DFT results

1. GaAs, vacant As site, energetically preferred configuration in each charge state: HSE (remark: a charge isn't stable at this strain) (+3/+1) transition level above the valence band maximum under -2% biaxial (001) in-plane strain, for the lowest-energy orientation -0.185 eV, (+3/+1) charge transition level above the VBM at -1% strain under uniaxial stress along [110], most favorable defect orientation -0.021 eV
2. Si, substitutional Co dopant, energetically preferred configuration in each charge state: HSE (remark: a charge isn't stable at this strain) (-1/-2) transition level above the valence band maximum under -2% biaxial (001) in-plane strain, for the lowest-energy orientation 0.959 eV, (-1/-2) transition level above the valence band maximum under +2% biaxial (001) in-plane strain, for the lowest-energy orientation 0.889 eV
3. zinc-blende AlAs (F-43m), interstitial H, in its lowest form at each charge: HSE (remark: it may have changed its form; not checked against measurements) (+1/-1) transition level above the valence band maximum under -2% biaxial (001) in-plane strain, for the lowest-energy orientation 0.912 eV